Na3Sr3SbAs2 in P-62m
functional: r2SCAN+rVV10
enthalpy of formation: -1.05 eV per atom

Ac2FeCrO6 in P4/mmm
functional: r2SCAN+U
enthalpy of formation: -3.01 eV per atom

hexagonal Sc3GeN2 in P6_3/mmc
functional: r2SCAN meta-GGA
enthalpy of formation: -1.70 eV per atom

monoclinic SrCuPuS4 in P2_1/m
functional: r2SCAN meta-GGA
enthalpy of formation: -1.54 eV per atom

rhombohedral CePaSe2 in R-3m
functional: r2SCAN meta-GGA
enthalpy of formation: -1.73 eV per atom

monoclinic Sr2AgCl6 in P2_1/c
functional: r2SCAN+rVV10
enthalpy of formation: -2.13 eV per atom

monoclinic SnVSe4 in C2/m
functional: r2SCAN+rVV10
enthalpy of formation: -0.57 eV per atom

tetragonal Sr4As2N in I4/mmm
functional: r2SCAN+rVV10
enthalpy of formation: -1.14 eV per atom

tetragonal YCo2Al2 in I4/mmm
functional: r2SCAN meta-GGA
enthalpy of formation: -0.33 eV per atom

triclinic C24H30Cl2N2O6 in P-1
functional: r2SCAN+rVV10
enthalpy of formation: -0.32 eV per atom

hexagonal Y3Fe7B2 in P6_3/mmc
functional: r2SCAN meta-GGA
enthalpy of formation: -0.13 eV per atom

orthorhombic ZrPt6Cu5 in Cmmm
functional: r2SCAN meta-GGA
enthalpy of formation: -0.45 eV per atom

monoclinic YFeC2 in Cc
functional: r2SCAN meta-GGA
enthalpy of formation: -0.29 eV per atom

rhombohedral Mg3PdZn8 in R3m
functional: r2SCAN meta-GGA
enthalpy of formation: -0.22 eV per atom

AgCuPd2F8 in C2/m
functional: r2SCAN+U
enthalpy of formation: -1.48 eV per atom

monoclinic NaNi2CoO6 in C2/m
functional: r2SCAN+U
enthalpy of formation: -1.13 eV per atom